Calculated properties

At the PBEsol+DMFT level, a neutral tellurium-on-chromium antisite defect (Te_Cr) in MnCr2TeO8 (#65) (periodic cell with 24 atoms) (remark: not the ground state) shows a long-time d-shell moment in the paramagnet (maximum over sites) of 2.841 μ_B and a max. d-shell μ_inst of 3.022 μ_B.